With PBE, we obtain for Ru<sub>2</sub>Al<sub>3</sub> (I4/mmm, tetragonal) a resistivity times mean free path, ρλ (along c) of 31.44 10⁻¹⁶ Ω m².

With PBE+D3(BJ), we obtain for HfTe2 (P-3m1) a resistivity times mean free path, ρλ (along c) of 78.49 10⁻¹⁶ Ω m².

With PBEsol, we obtain for NiCu2 (I4/mmm) (on the lattice of PtCu2) a resistivity times mean free path, ρλ (along c) of 9.874 10⁻¹⁶ Ω m².

Calculations on SrFe<sub>2</sub>P<sub>2</sub> (I4/mmm, tetragonal) with PBEsol yield a resistivity times mean free path, ρλ (along c) of 19.32 10⁻¹⁶ Ω m².